Computed values

RuGaFeO$_6$ (P-31c, #163) by r2SCAN+U => one-dimensional rms displacement of Fe atoms at 0 K 0.042 Å, one-dimensional rms displacement of Ga atoms at 0 K 0.038 Å, one-dimensional rms displacement of Ru atoms at 0 K 0.030 Å, one-dimensional rms displacement of O atoms at 0 K 0.053 Å
BaMn(PO4)F2 (P21/c) by r2SCAN+U => one-dimensional rms displacement of Ba atoms at 0 K 0.039 Å, one-dimensional rms displacement of Mn atoms at 0 K 0.039 Å, one-dimensional rms displacement of P atoms at 0 K 0.041 Å, one-dimensional rms displacement of O atoms at 0 K 0.061 Å, one-dimensional rms displacement of F atoms at 0 K 0.064 Å
Pt (Fm-3m) by r2SCAN => one-dimensional rms displacement of Pt atoms at 0 K 0.030 Å
MoO$_5$P (Cc, #9) by r2SCAN+U => one-dimensional rms displacement of Mo atoms at 0 K 0.033 Å, one-dimensional rms displacement of P atoms at 0 K 0.039 Å, one-dimensional rms displacement of O atoms at 0 K 0.059 Å
Ni$_2$Mn$_3$ (P4/mmm, #123) by r2SCAN => one-dimensional rms displacement of Mn atoms at 0 K 0.042 Å, one-dimensional rms displacement of Ni atoms at 0 K 0.040 Å
Zn$_3$CdSe$_4$ (P-43m, #215) by r2SCAN => one-dimensional rms displacement of Cd atoms at 0 K 0.045 Å, one-dimensional rms displacement of Zn atoms at 0 K 0.049 Å, one-dimensional rms displacement of Se atoms at 0 K 0.043 Å
Cr$_2$Sr$_3$Ge$_3$O$_{12}$ (Ia-3d, #230) by r2SCAN+U => one-dimensional rms displacement of Sr atoms at 0 K 0.037 Å, one-dimensional rms displacement of Cr atoms at 0 K 0.036 Å, one-dimensional rms displacement of Ge atoms at 0 K 0.033 Å, one-dimensional rms displacement of O atoms at 0 K 0.053 Å
Mg$_{23}$Ba$_6$ (Fm-3m, #225) by r2SCAN => one-dimensional rms displacement of Ba atoms at 0 K 0.045 Å, one-dimensional rms displacement of Mg atoms at 0 K 0.068 Å